a-GaZnO (Ga:Zn = 1:5), O vacancy holding one H (charge -1; with two electrons trapped on metals)
functional: DFT (r2SCAN)
remark: not checked against measurements; a learned potential made the glass; with the core hole its sign may differ; some sites may ionize in a larger cell; some sites aren't minima in HSE06; most sites are probably less stable than at charge +1
scatter (1σ) of the initial-state O 1s binding-energy shift (among 25 sites, each averaged over the O within 4 Å of the defect, relative to the same atoms without it): 0.08 eV

a-InGaO (In:Ga = 1:5), O vacancy (charge +2)
functional: DFT (r2SCAN)
remark: not checked against measurements; a learned potential made the glass; with the core hole its sign may differ; some sites aren't minima in HSE06; most sites include a lasting rearrangement of the glass
scatter (1σ) of the initial-state O 1s binding-energy shift (among 38 sites, each averaged over the O within 4 Å of the defect, relative to the same atoms without it): 0.20 eV

amorphous indium gallium zinc oxide with an atomic ratio of In:Ga:Zn = 2:1:3, interstitial H (charge +1)
functional: DFT (r2SCAN)
remark: not checked against measurements; a learned potential made the glass; with the core hole its sign may differ; some sites include a lasting rearrangement of the glass
scatter (1σ) of the initial-state O 1s binding-energy shift (among 29 sites, each averaged over the O other than a hydroxyl's within 4 Å of the defect, relative to the same atoms without it): 0.07 eV